According to r²SCAN, Ta4Ru5Al (P4/mmm) has a wavelength of the reflectance dip of 650 nm and a reflectance R(λ_dip) of 49 %.
At the r²SCAN level, Pt3CuBe2 (P4/mmm) shows an interband contribution to ε_2 at 0.5 eV of 32, an interband contribution to ε_2 at 0.75 eV of 28, an interband contribution to ε_2 at 1 eV of 26, an interband contribution to ε_2 at 1.25 eV of 23, an interband contribution to ε_2 at 1.5 eV of 21 and an interband contribution to ε_2 at 2 eV of 20.
According to r²SCAN, Sr2In2O5 (C2/m) has an energy separation ΔE to the next valence band of 0.22 eV.
According to r²SCAN+rVV10, Ba4IrBr4 (C2/m) has an optical dielectric constant (real part, 633 nm) of 6.0 and a dielectric loss factor ε″ at 633 nm wavelength of 1.1.